Cu3Cr4Te8 [Imm2]; r2SCAN; 3d-projected electron count per Cu site in the occupied bands: 9.8; normalized first moment of the occupied Cu 3d projected density of states about E_F: -2.70 eV; 3d-projected electron count per Cr site in the occupied bands: 4.9; normalized first moment of the occupied Cr 3d projected density of states about E_F: -2.24 eV; 5s-projected electron count per Te site in the occupied bands: 1.8; normalized first moment of the occupied Te 5s projected density of states about E_F: -11.43 eV
LaMoON2 [P21/c]; HSE06; theoretical energy gap: 0.00 eV
La2YSi2 [P4/mbm]; r2SCAN; shear modulus: 45.3 GPa; elastic modulus: 111 GPa; ν: 0.23; ρ: 5.19 g/cm^3; hydrostatic bulk modulus: 67.4 GPa; universal anisotropy factor A_U: 0.21
calcium disulfide (CaS2) [I4/mcm]; r2SCAN; formation enthalpy: -1.57 eV per atom
Tm2ReB6 [Pbam]; r2SCAN; R(450 nm): 42 %; R(550 nm): 41 %; R(633 nm): 40 %; R(650 nm): 40 %
Rh3SiB [P21/m]; r2SCAN; incompressibility: 238 GPa
Cr7TiO12 [P1]; r²SCAN+U; second-order elastic constant C44: 84.7 GPa; second-order elastic constant C55: 98.9 GPa; second-order elastic constant C66: 143 GPa; second-order elastic constant C14: -0.7 GPa; second-order elastic constant C15: 1.4 GPa; second-order elastic constant C16: -3.2 GPa
La4SnSbO [Cmcm]; r²SCAN+rVV10; N_5d(E_F) of La in states/(eV·La atom): 0.76; N_4f(E_F) of La in states/(eV·La atom): 0.082; N_5s(E_F) of Sn in states/(eV·Sn atom): 0.008; N_5p(E_F) of Sn in states/(eV·Sn atom): 0.22; N_5s(E_F) of Sb in states/(eV·Sb atom): 0.004; N_5p(E_F) of Sb in states/(eV·Sb atom): 0.083
Ba2MgPd4Bi3 [P-4m2]; r²SCAN+rVV10; 5p-projected electron count per Ba site in the occupied bands: 6.0; normalized first moment of the occupied Ba 5p projected density of states about E_F: -13.64 eV; 4d-projected electron count per Pd site in the occupied bands: 9.5; normalized first moment of the occupied Pd 4d projected density of states about E_F: -2.96 eV; 6s-projected electron count per Bi site in the occupied bands: 1.7; normalized first moment of the occupied Bi 6s projected density of states about E_F: -11.21 eV
magnesium manganite (MgMn2O4) [P1]; r²SCAN+U; formation enthalpy: -2.31 eV per atom
Ba4NpHf3O12 [Im-3m]; r²SCAN+U; net magnetization: 0.00 μB/atom
Dion–Jacobson layered perovskite CsBa2Ta3O10; r2SCAN; average Cs Bader charge: 0.90 e; average Ba Bader charge: 1.59 e; average Ta Bader charge: 2.95 e; average O Bader charge: -1.29 e